- Ti-W-Ru-Co compound TiWRu3Co3 (space group P-4m2, no. 115), under biaxial strain of -1% in the (100) plane: MACE-MPA-0 (machine-learned potential) strain energy per atom 2.675 meV atom⁻¹, average in-plane normal stress (+ tensile, − compressive) -3.360 GPa
- MgCd3S3Se (space group Pmmm, no. 47), under biaxial strain of +0.75% in the (100) plane: r2SCAN meta-GGA strain energy per atom 0.824 meV atom⁻¹, average in-plane normal stress (+ tensile, − compressive) 1.063 GPa
- SrCaAu2Ga2 (space group P-3m1), -3% uniaxial strain along [0001]: r2SCAN meta-GGA strain energy per atom 2.501 meV atom⁻¹, tension-positive uniaxial stress -1.115 GPa
- beta-BBO (BaB2O4), uniaxially strained by +2% along [0001]: DFT (PBEsol) strain energy per atom 0.714 meV atom⁻¹, tension-positive uniaxial stress 0.817 GPa
- Nb-Ir compound NbIr (space group P4/mmm, no. 123), uniaxially strained by +2% along [001]: DFT (PBEsol) (remark: doubtful) strain energy per atom 5.597 meV atom⁻¹
- Cd2Hg4Se3S3 (space group P1), +1% biaxial strain in the (010) plane: DFT (PBEsol) strain energy per atom 1.171 meV atom⁻¹, average in-plane normal stress (+ tensile, − compressive) 0.769 GPa
- SiO2 (space group I4_1/amd, no. 141), uniaxially strained by +0.5% along [100]: r2SCAN meta-GGA strain energy per atom 0.192 meV atom⁻¹, tension-positive uniaxial stress 0.618 GPa
- barium tin telluride Ba2SnTe3 (space group C2/c, no. 15), under biaxial strain of -0.75% in the (001) plane: r2SCAN meta-GGA strain energy per atom 0.970 meV atom⁻¹, average in-plane normal stress (+ tensile, − compressive) -0.458 GPa
- HfSiO4 (space group I4_1/amd, no. 141), under biaxial strain of +1% in the (001) plane: r2SCAN-L strain energy per atom 2.342 meV atom⁻¹, average in-plane normal stress (+ tensile, − compressive) 3.992 GPa
- hexagonal C40 TiSi2, under biaxial strain of +2% in the (10-10) plane: PET-MAD-S 1.6 (machine-learned potential) strain energy per atom 10.98 meV atom⁻¹, average in-plane normal stress (+ tensile, − compressive) 6.138 GPa
- MgHg7S4Se4 (space group P3m1, no. 156), (11-20) biaxial strain, ε∥ = +2.4%, ε⊥ = 0: N12 strain energy per atom 9.723 meV atom⁻¹, average in-plane normal stress (+ tensile, − compressive) 2.414 GPa
- Zr2N2Te (space group Immm), +2% biaxial strain in the (001) plane: PET-OMat-S (machine-learned potential) strain energy per atom 11.38 meV atom⁻¹, average in-plane normal stress (+ tensile, − compressive) 4.533 GPa
- hexagonal Pt2Si, +2.25% [0001]/[1-100] shear strain: MACE-MPA-0 (machine-learned potential) strain energy per atom 1.408 meV atom⁻¹, shear stress component 1.346 GPa
- VAu2 (space group Cmcm), +3.6% biaxial strain in the (010) plane: MACE-MPA-0 (machine-learned potential) (remark: doubtful) strain energy per atom 33.16 meV atom⁻¹, average in-plane normal stress (+ tensile, − compressive) 8.047 GPa
- Hf2MoCo6Al3 (space group P4/mmm), +3.6% biaxial strain in the (001) plane, other dimensions held: DFT (PBEsol) (remark: doubtful) strain energy per atom 38.30 meV atom⁻¹
- Cd4Zn4Se7Te (space group P3m1), +4.5% shear strain between [11-20] and [0001]: Stillinger-Weber (force field) strain energy per atom 3.735 meV atom⁻¹, shear stress component 1.056 GPa
- Ag2FeCuP2O8 (space group P-4, no. 81), uniaxially strained by +1.5% along [001]: SevenNet-0 (machine-learned potential) (remark: doubtful: it relaxed to a cell whose proportions differ from the given one's by over 8%) strain energy per atom 0.049 meV atom⁻¹, tension-positive uniaxial stress 0.070 GPa
- K4Cd4As2BiSb (space group I4mm), -1.2% biaxial strain in the (110) plane: DFT (PBEsol) strain energy per atom 1.514 meV atom⁻¹, average in-plane normal stress (+ tensile, − compressive) -0.721 GPa
- Hf2Zr6ON (space group Fm-3m), -1% uniaxial strain along [110]: SevenNet-0 (machine-learned potential) strain energy per atom 0.671 meV atom⁻¹, tension-positive uniaxial stress -1.160 GPa
- Rh-Co compound Rh2Co (space group C2/m, no. 12), uniaxially strained by -0.75% along [010]: MACE-MPA-0 (machine-learned potential) strain energy per atom 0.863 meV atom⁻¹, tension-positive uniaxial stress -2.814 GPa
- scandium oxide ScO2 (space group C2/m, no. 12), under biaxial strain of +2.4% in the (001) plane: SevenNet-l3i5+D3(BJ) (machine-learned potential) strain energy per atom 9.740 meV atom⁻¹, average in-plane normal stress (+ tensile, − compressive) 5.860 GPa
- Ag-Co compound Ag4Co (space group Ibam, no. 72), uniaxially strained by +0.75% along [100]: PET-OMat-S (machine-learned potential) strain energy per atom 0.131 meV atom⁻¹, tension-positive uniaxial stress 0.337 GPa
- sodium oxide Na2O (space group Fd-3m, no. 227), (111) biaxial strain, ε∥ = +2%, ε⊥ = 0: DFT (PBEsol) strain energy per atom 3.308 meV atom⁻¹, average in-plane normal stress (+ tensile, − compressive) 0.626 GPa
- CoNi5Cu4 (space group P4/mmm), -1.6% uniaxial strain along [100]: CHGNet 0.3.0 (machine-learned potential) strain energy per atom 1.440 meV atom⁻¹, tension-positive uniaxial stress -2.635 GPa
- Ta-Mo compound Ta7Mo (space group P4/mmm, no. 123), under biaxial strain of -1% in the (001) plane: optPBE-vdW (remark: doubtful) strain energy per atom 2.928 meV atom⁻¹
- WTeO6 (space group Cmmm), -1.6% biaxial strain in the (100) plane: PET-MAD-S 1.6 (machine-learned potential) strain energy per atom 12.10 meV atom⁻¹, average in-plane normal stress (+ tensile, − compressive) -8.393 GPa
- Ti2FeAuCo2Al2 (space group P-4m2), -0.75% biaxial strain in the (001) plane: SevenNet-l3i5 (machine-learned potential) (remark: doubtful: it relaxed to a cell whose proportions differ from the given one's by over 8%) strain energy per atom 0.586 meV atom⁻¹, average in-plane normal stress (+ tensile, − compressive) -0.889 GPa
- Cd4ZnHgSe5Te (space group Cm, no. 8), +3% strain along [001], no Poisson relaxation: PET-OMat-S (machine-learned potential) strain energy per atom 5.197 meV atom⁻¹, tension-positive uniaxial stress 1.819 GPa
- magnesium mercury lead arsenide MgHgPb2As4 (space group I-4, no. 82), under biaxial strain of +1% in the (001) plane: TM strain energy per atom 0.825 meV atom⁻¹, average in-plane normal stress (+ tensile, − compressive) 0.459 GPa
- PdCu2Al3 (space group P4/mmm), +0.8% biaxial strain in the (001) plane: EAM (force field) (remark: doubtful: it relaxed to a cell whose proportions differ from the given one's by over 8%) strain energy per atom 0.604 meV atom⁻¹, average in-plane normal stress (+ tensile, − compressive) 0.803 GPa
- VNi5 (space group Cmmm), +3% uniaxial strain along [001]: SevenNet-0 (machine-learned potential) strain energy per atom 3.811 meV atom⁻¹, tension-positive uniaxial stress 3.840 GPa
- Sr-Pd-Cu compound SrPdCu4 (space group P-6m2, no. 187), under biaxial strain of +0.75% in the (0001) plane: N12 strain energy per atom 0.699 meV atom⁻¹, average in-plane normal stress (+ tensile, − compressive) 1.065 GPa